crystal, space group, method, density [g/cm³]
K5Nb(CN)8, I-4, r2SCAN meta-GGA, 2.14